DFT results

lead telluride (PbTe) (#194), temperature: 300, bands: hse06, carriers: holes, doping: 19 by AMSET without the carriers' screening of phonons (r2SCAN's bands fitted to HSE06's, with spin-orbit coupling) -> S (AMSET, p = 10¹⁹ cm⁻³, T = 300 K) 40 uV/K, p-type PF_max (AMSET, 300 K) 2.2 μW/(cm K²), maximum p-type power factor along the best axis at 300 K from AMSET 3.9 μW/(cm K²), p-type power factor anisotropy at 300 K (AMSET, best-axis peak over worst-axis value at the same doping) 7.4, p-type zT_max at 300 K for an assumed κ_lat 0.06